Computed values

With r2SCAN+rVV10, we obtain for an O atom (in a molecule with no bond to the surface; bonded to S; accepting 2 H bonds from O) of intact adsorbed MeSO3H on α-cristobalite SiO2(101) with 4.9 single silanols per nm² (coverage 0.61 per nm²) a bond length O-S of 1.46 Å, a shortest hydrogen-bond length from H to its acceptor (accepted from O) of 1.72 Å and a height above the adsorbate-free surface's top heavy atom of 1.2 Å.
Calculations on an O atom (in OS; bonded to S, and to Ru of the surface) of reacted SOCl2 (split into OS (on Ru) and 2 × Cl (on Ru)) on Ru(0001) (clean surface) (θ = 0.99 nm⁻²) with r2SCAN+rVV10 (remark: other products may be lower) yield a bond length O-S of 1.61 Å, a bond length O-Ru (to the surface) of 2.05 Å and a height above the adsorbate-free surface's top heavy atom of 2.0 Å.